First-principles data

- TiCu2Ge in P4/mmm, neutral O interstitial defect (O(i)), 32-atom supercell, referenced to the pure elements: LDA (remark: doubtful: it includes the strain energy of another functional's geometry) energy of formation -3.7 eV
- MgInCl3 in Pm-3m, neutral Cl vacancy (V(Cl)), 40-atom supercell, referenced to the pure elements: HSE06 (remark: doubtful: it includes the strain energy of another functional's geometry) energy of formation 4.3 eV
- SrZn3Ga in I4mm, neutral Sr vacancy (V(Sr)), 25-atom supercell, referenced to the pure elements: r2SCAN+SOC (remark: doubtful: it includes the strain energy of another functional's geometry) energy of formation 3.3 eV
- Hf2Mo4CN5 in C2, neutral Mo-on-Hf antisite, 36-atom cell, from the pure elements: rMS-RPBEl (remark: doubtful: it includes the strain energy of another functional's geometry) energy of formation 1.8 eV
- Mg2CdZn5O8 in P3m1, neutral Zn-on-Mg antisite (Zn(Mg)) (site 1 of 2), 48-atom supercell, referenced to the pure elements: LDA (remark: doubtful: it includes the strain energy of another functional's geometry) energy of formation 2.1 eV
- Zr6NbC7 in R-3m, neutral Zr vacancy (V(Zr)) (site 2 of 3), 42-atom supercell, referenced to the pure elements: rev-vdW-DF2 (remark: doubtful: it includes the strain energy of another functional's geometry) energy of formation 8.3 eV
- Ta2WRu in Fm-3m, neutral Ru-on-W antisite, 32-atom cell, from the pure elements: optB88-vdW (remark: doubtful: it includes the strain energy of another functional's geometry) energy of formation -0.3 eV
- Mg3CdZn2S6 in Cm, neutral Cd-on-Zn antisite (Cd(Zn)) (site 2 of 2), 36-atom supercell, referenced to the pure elements: HSE06 (remark: doubtful: it includes the strain energy of another functional's geometry) energy of formation 0.4 eV
- TiTaMo2 in P4mm, neutral Mo-on-Ti antisite (Mo(Ti)), 32-atom supercell, referenced to the pure elements: PBEsol energy of formation -0.4 eV
- BaSr4Ca4 in I4/mmm, neutral Ba-on-Sr antisite (Ba(Sr)), 27-atom supercell, referenced to the pure elements: HSE06 (remark: doubtful: it includes the strain energy of another functional's geometry) energy of formation 0.1 eV
- Sc2TeSe in P-6m2, neutral Sc vacancy, 36-atom cell, from the pure elements: MS0 (remark: doubtful: it includes the strain energy of another functional's geometry) energy of formation 0.2 eV
- Ba3Sr3AgZn2 in P31m, neutral Sr-on-Ba antisite (Sr(Ba)), 27-atom supercell, referenced to the pure elements: HSE06 (remark: doubtful: it includes the strain energy of another functional's geometry) energy of formation -0.1 eV
- LaZnSi in I-4m2, neutral Zn vacancy (V(Zn)), 30-atom supercell, referenced to the pure elements: r2SCAN energy of formation 1.4 eV
- Cs2SiH6 in Fm-3m, neutral Cs vacancy (V(Cs)), 36-atom supercell, referenced to the pure elements: PBEsol energy of formation 3.6 eV
- TiMo3C2N2 in P-6m2, neutral Mo vacancy (V(Mo)) (next to 6 N), 32-atom supercell, referenced to the pure elements: rMS-RPBEl (remark: doubtful: it includes the strain energy of another functional's geometry) energy of formation 3.5 eV
- Ca4Ni3Bi8 in P-4m2, neutral Bi vacancy (site 1 of 4), 30-atom cell, from the pure elements: HSE06 (remark: doubtful: it includes the strain energy of another functional's geometry) energy of formation 0.6 eV